BaCoSn3 [I4mm] | PBEsol | atomic volume 24.5 A^3/atom
Pb2Cd3S3Se2 [R3m] | SOGGA | directional harmonic mean hole mass ⟨1/mh*⟩⁻¹ 0.365 m₀
NiAu4Cu3 [Pmmm] | PET-OMat-S (machine-learned potential) (remark: without LO-TO splitting) | ω_max(Γ) 197 cm^-1
Co3Sn4 [C2/m], ferromagnetic | EV93 | calculated VBM–CBM gap 0.00 eV
Cs3AlF6 [I4/m] | rSCAN | calculated minimum vertical band gap 7.192 eV
Ba2CrNbO6 [Fm-3m], -0.8% axial strain in the [111] direction | PBEsol (remark: not the ground state) | atomic volume 12.7 A^3/atom
In2AlSbAs2 [Imm2] | PBEsol | atomic volume 28.4 A^3/atom
FeMnNi3 [Cmcm] | PET-OMat-S (machine-learned potential) | formation enthalpy -0.04 eV atom⁻¹